Simulation summary

Task: estimate the PBE result for Fe5NiO8 (R-3m) (+1.5% biaxial strain in the (10-10) plane) (remark: not the ground state; doubtful: the run may have ended in a false, metastable or unconverged electronic or spin state).
Answer: density of states N(E) averaged over approximately E_F ± 0.4 eV 0.719 states/eV per atom, spin polarization ratio near the Fermi energy -93.30 %, maximum local spin moment 3.500 Bohr magnetons, strain-induced change in total energy 6.104 meV atom⁻¹ and half-trace of the in-plane stress tensor (compression negative) 3.565 GPa